Computed values

crystal; symmetry; method; result
Al7Zn5; Pmm2, No. 25; DFT-r2SCAN; "mean Bader effective charge QB of Zn -0.40 e; mean Bader effective charge QB of Al 0.29 e"
Au2Ag2Cu3; C2/m, No. 12; DFT-r2SCAN; "mean Bader effective charge QB of Cu 0.23 e; mean Bader effective charge QB of Ag 0.10 e; mean Bader effective charge QB of Au -0.45 e"
Ca3Ge2; P4/mbm; DFT-r2SCAN; "mean Bader effective charge QB of Ca 1.27 e; mean Bader effective charge QB of Ge -1.82 e"
Zn3Au6Sr2; R-3c, No. 167; DFT-r2SCAN; "mean Bader effective charge QB of Sr 1.47 e; mean Bader effective charge QB of Au -0.70 e; mean Bader effective charge QB of Zn 0.41 e"
MoNb5Ta2; I4/mmm, No. 139; DFT-r2SCAN; "mean Bader effective charge QB of Ta -0.10 e; mean Bader effective charge QB of Nb 0.18 e; mean Bader effective charge QB of Mo -0.71 e"
Pt2Pd2SeS3; P-4m2, No. 115; DFT-r2SCAN; "mean Bader effective charge QB of Pd 0.30 e; mean Bader effective charge QB of Pt 0.31 e; mean Bader effective charge QB of Se -0.21 e; mean Bader effective charge QB of S -0.34 e"
Al8Cu4Nd; I4/mmm, No. 139; DFT-r2SCAN; "mean Bader effective charge QB of Nd 1.21 e; mean Bader effective charge QB of Cu -1.38 e; mean Bader effective charge QB of Al 0.54 e"
Bi2AuAgBa; P21/m, No. 11; r²SCAN+rVV10; "mean Bader effective charge QB of Ba 1.32 e; mean Bader effective charge QB of Ag -0.38 e; mean Bader effective charge QB of Au -0.63 e; mean Bader effective charge QB of Bi -0.15 e"
AlIn2MgLa; I-4m2, No. 119; DFT-r2SCAN; "mean Bader effective charge QB of La 1.39 e; mean Bader effective charge QB of Mg 1.47 e; mean Bader effective charge QB of In -1.56 e; mean Bader effective charge QB of Al 0.27 e"
Fe2Sc3Ge3; Cmcm, No. 63; DFT-r2SCAN; "mean Bader effective charge QB of Sc 1.52 e; mean Bader effective charge QB of Fe -0.29 e; mean Bader effective charge QB of Ge -1.32 e"
AgSr2F8; Immm, No. 71; DFT-r2SCAN; "mean Bader effective charge QB of Ag 1.54 e; mean Bader effective charge QB of Sr 1.74 e; mean Bader effective charge QB of F -0.63 e"
Ag2BaSiSe3S; Cm, No. 8; r²SCAN+rVV10; "mean Bader effective charge QB of Ag 0.34 e; mean Bader effective charge QB of Ba 1.50 e; mean Bader effective charge QB of Si 2.37 e; mean Bader effective charge QB of Se -1.10 e; mean Bader effective charge QB of S -1.25 e"
Al5FeY; P4/mmm, No. 123; DFT-r2SCAN; "mean Bader effective charge QB of Y 1.32 e; mean Bader effective charge QB of Fe -3.42 e; mean Bader effective charge QB of Al 0.42 e"
SrCl2·6H2O; P321, No. 150; r²SCAN+rVV10; "mean Bader effective charge QB of Sr 1.71 e; mean Bader effective charge QB of O -1.25 e; mean Bader effective charge QB of H 0.61 e; mean Bader effective charge QB of Cl -0.75 e"
SnCs4O4; P21/c, No. 14; r²SCAN+rVV10; "mean Bader effective charge QB of Cs 0.81 e; mean Bader effective charge QB of Sn 2.23 e; mean Bader effective charge QB of O -1.37 e"
Nb2Ti3Cr3O16; P1, No. 1; r²SCAN+U; "mean Bader effective charge QB of Cr 1.94 e; mean Bader effective charge QB of Ti 2.37 e; mean Bader effective charge QB of Nb 2.87 e; mean Bader effective charge QB of O -1.17 e"
Ti(SO4)2·2H2O; P21/c, No. 14; r²SCAN+rVV10; "mean Bader effective charge QB of Ti 2.45 e; mean Bader effective charge QB of H 0.68 e; mean Bader effective charge QB of S 4.09 e; mean Bader effective charge QB of O -1.33 e"
Sn3O4; Pbam, No. 55; DFT-r2SCAN; "mean Bader effective charge QB of Sn 1.75 e; mean Bader effective charge QB of O -1.31 e"
Pt2ZnAl; I4/mmm; DFT-r2SCAN; "mean Bader effective charge QB of Pt -1.36 e; mean Bader effective charge QB of Zn 0.59 e; mean Bader effective charge QB of Al 2.13 e"
Bi2SnTe4; R-3m; r²SCAN+rVV10; "mean Bader effective charge QB of Bi 0.76 e; mean Bader effective charge QB of Sn 0.72 e; mean Bader effective charge QB of Te -0.56 e"
Mg4In3Ga3; I-43d; DFT-r2SCAN; "mean Bader effective charge QB of Mg 1.46 e; mean Bader effective charge QB of In -0.63 e; mean Bader effective charge QB of Ga -1.32 e"
Y2Rh6SiB; Fm-3m; DFT-r2SCAN; "mean Bader effective charge QB of Y 1.81 e; mean Bader effective charge QB of Rh -0.81 e; mean Bader effective charge QB of Si 1.13 e; mean Bader effective charge QB of B 0.07 e"
MnTlGeSe3; P21/m, No. 11; r²SCAN+rVV10; "mean Bader effective charge QB of Tl 0.58 e; mean Bader effective charge QB of Mn 1.15 e; mean Bader effective charge QB of Ge 0.63 e; mean Bader effective charge QB of Se -0.79 e"
C7H3Br2NO5; P21/c, No. 14; r²SCAN+rVV10; "mean Bader effective charge QB of C 0.41 e; mean Bader effective charge QB of H 0.48 e; mean Bader effective charge QB of O -0.93 e; mean Bader effective charge QB of N 0.31 e; mean Bader effective charge QB of Br 0.00 e"
Fe2NbTi; P4/mmm, No. 123; DFT-r2SCAN; "mean Bader effective charge QB of Ti 1.23 e; mean Bader effective charge QB of Nb 0.78 e; mean Bader effective charge QB of Fe -1.00 e"
K3Y2ScSe6; C2/m; r²SCAN+rVV10; "mean Bader effective charge QB of K 0.79 e; mean Bader effective charge QB of Y 1.97 e; mean Bader effective charge QB of Sc 1.84 e; mean Bader effective charge QB of Se -1.36 e"
Rb3NaNp3S8; R-3m; r²SCAN+rVV10; "mean Bader effective charge QB of Rb 0.82 e; mean Bader effective charge QB of Na 0.86 e; mean Bader effective charge QB of Np 2.04 e; mean Bader effective charge QB of S -1.18 e"
ScNi6Ge6; P6/mmm; DFT-r2SCAN; "mean Bader effective charge QB of Sc 1.53 e; mean Bader effective charge QB of Ni -0.17 e; mean Bader effective charge QB of Ge -0.09 e"
Zr3TiZn4; P4/mmm; DFT-r2SCAN; "mean Bader effective charge QB of Zr 1.09 e; mean Bader effective charge QB of Ti 1.08 e; mean Bader effective charge QB of Zn -1.09 e"
ZnMnSe2O8; I-4m2, No. 119; r²SCAN+U; "mean Bader effective charge QB of Zn 1.52 e; mean Bader effective charge QB of Mn 1.66 e; mean Bader effective charge QB of Se 2.96 e; mean Bader effective charge QB of O -1.14 e"
RbCoF3; Cmcm; r²SCAN+U; "mean Bader effective charge QB of Rb 0.91 e; mean Bader effective charge QB of Co 1.53 e; mean Bader effective charge QB of F -0.81 e"
CoLaPbSbO6; Pc, No. 7; r²SCAN+U; "mean Bader effective charge QB of Pb 1.41 e; mean Bader effective charge QB of La 2.19 e; mean Bader effective charge QB of Co 1.44 e; mean Bader effective charge QB of Sb 3.02 e; mean Bader effective charge QB of O -1.34 e"